Simulation summary

According to HSE06, a neutral Si vacancy (site 2 of 3) in Zr2Pt3PdSi4 in P-4m2 (40-atom cell, from the pure elements) (remark: doubtful: it includes the strain energy of another functional's geometry) has a defect formation energy of 1.94 eV.
At the LDA level, a neutral Zn-on-Cd antisite (next to 4 S) in Cd2Zn4S5Se in Cm (36-atom cell, from the pure elements) (remark: doubtful: it includes the strain energy of another functional's geometry) shows a defect formation energy of -0.36 eV.
According to TM, neutral antisite Sn on the Se sublattice (Sn_Se) (3-fold site) in cubic SnCr₄Se₈ in F-43m, No. 216 (26-atom cell, from the pure elements) (remark: doubtful: it includes the strain energy of another functional's geometry) has a defect formation energy of 2.50 eV.
At the r2SCAN+D3(BJ) level, a neutral Se vacancy (site 4 of 5) in Sn2BiSbSe5 in Cm (36-atom cell, from the pure elements) (remark: doubtful: it includes the strain energy of another functional's geometry) shows a defect formation energy of 1.80 eV.
According to r2SCAN, a neutral Hf interstitial in Hf2Ta2C3 in R3m (28-atom cell, from the pure elements) has a defect formation energy of 8.60 eV.
According to MACE-MPA-0 (machine-learned potential), a neutral H interstitial (Hᵢ) in tetragonal AlCr in P4/nmm, No. 129 (32-atom cell, Al-rich) has a defect formation energy of 0.24 eV.
At the HSE06 level, a neutral Ga-on-Sn antisite in Y6GaSn2 in P-62m (27-atom cell, from the pure elements) (remark: doubtful: it includes the strain energy of another functional's geometry) shows a defect formation energy of 0.79 eV.
At the PBEsol level, a neutral S vacancy in Cd5S4Se in I-4 (30-atom cell, from the pure elements) shows a defect formation energy of 2.73 eV.
At the r2SCAN level, a neutral vacancy on the Zn sublattice (V_Zn) (site 3 of 3) in trigonal ordered Cd₀.₆₂₅Zn₀.₃₇₅S in P3m1, No. 156 (48-atom cell, from the pure elements) shows a defect formation energy of 4.57 eV.
According to r2SCAN, neutral antisite Au on the Ag sublattice (Au_Ag) in trigonal Zn₂AgAu₂Sr in P-3m1, No. 164 (36-atom cell, from the pure elements) has a defect formation energy of -0.22 eV.
According to r2SCAN, neutral antisite Pd on the Cu sublattice (Pd_Cu) (site 2 of 3) in tetragonal Cu₄PdSr₂Sb₃ in P-4m2, No. 115 (30-atom cell, from the pure elements) has a defect formation energy of -0.65 eV.
According to PET-MAD-S 1.6 (machine-learned potential), neutral antisite Zr on the La sublattice (Zr_La) in tetragonal ZrLaGe in P4/nmm, No. 129 (24-atom cell, from the pure elements) has a defect formation energy of 0.65 eV.
According to HSE06, a neutral vacancy on the Pd sublattice (V_Pd) (6-fold site) in tetragonal CuPd₅Se₈ in I-4m2, No. 119 (28-atom cell, from the pure elements) (remark: doubtful: it includes the strain energy of another functional's geometry) has a defect formation energy of 2.60 eV.
According to r2SCAN, a neutral Zr vacancy in Hf2ZrS4Te2 in P3m1 (36-atom cell, from the pure elements) (remark: doubtful: it includes the strain energy of another functional's geometry) has a defect formation energy of 5.04 eV.
At the r2SCAN level, a neutral vacancy on the Se sublattice (V_Se) (site 6 of 7) in trigonal Zn₄Cd₄Se₇Te in P3m1, No. 156 (48-atom cell, from the pure elements) shows a defect formation energy of 3.71 eV.
At the HSE06 level, a neutral vacancy on the Zr sublattice (V_Zr) (site 1 of 2) in triclinic Zr₃Sc₂CaN₆ in P-1, No. 2 (36-atom cell, from the pure elements) (remark: doubtful: it includes the strain energy of another functional's geometry) shows a defect formation energy of 5.63 eV.
According to r2SCAN+D3(BJ)-ATM, a neutral Ge self-interstitial (Geᵢ) in monoclinic ZrGe₂Si₃N₈ in Cc, No. 9 (28-atom cell, from the pure elements) has a defect formation energy of 3.54 eV.
At the PBEsol level, neutral antisite B on the Co sublattice (B_Co) in cubic Co₆Sc₂B in Fm-3m, No. 225 (36-atom cell, from the pure elements) shows a defect formation energy of -0.50 eV.
At the PET-MAD-S 1.6 (machine-learned potential) level, a neutral vacancy on the Al sublattice (V_Al) (next to 8 Al, 2 Mo and 2 W) in orthorhombic Al₉MoWTi in Fmm2, No. 42 (36-atom cell, from the pure elements) shows a defect formation energy of 1.51 eV.
According to r2SCAN+SOC, neutral antisite Sn on the Cd sublattice (Sn_Cd) in monoclinic SnCdAg₂Se₄ in Pm, No. 6 (32-atom cell, from the pure elements) (remark: doubtful: it includes the strain energy of another functional's geometry) has a defect formation energy of 0.30 eV.
At the PBEsol level, a neutral Ge vacancy (site 1 of 3) in Sn3Ge3Si8 in R3m (42-atom cell, from the pure elements) shows a defect formation energy of 3.19 eV.
According to PBEsol, a neutral vacancy on the Na sublattice (V_Na) in cubic NaFr₂AsBr₆ in Fm-3m, No. 225 (40-atom cell, from the pure elements) has a defect formation energy of 3.35 eV.
According to r2SCAN, a neutral vacancy on the Ga sublattice (V_Ga) (site 1 of 4) in monoclinic GeGa₄Se₇ in Pc, No. 7 (48-atom cell, from the pure elements) has a defect formation energy of 3.29 eV.
According to r2SCAN, a neutral Li interstitial (Liᵢ) in rhombohedral Sn₂NbS₆ in R-3, No. 148 (36-atom cell, from the pure elements) (remark: doubtful: it includes the strain energy of another functional's geometry) has a defect formation energy of -2.51 eV.